| Crystal | Symmetry | Method | DOS near EF (about ±0.4 eV) [states/eV per atom] | Mixing energy relative to IrSi and CoSi in the Pnma structure [meV per atom] |
|---|---|---|---|---|
| CoIrSi2 | Pmn2_1 | DFT-LDA | 0.432 | 22.07 |